Simulation summary

With r²SCAN+rVV10, we obtain for a (113)-oriented OsInGa surface (space group Fdd2) (remark: may be polar) a specific surface energy of 1.52 J/m^2.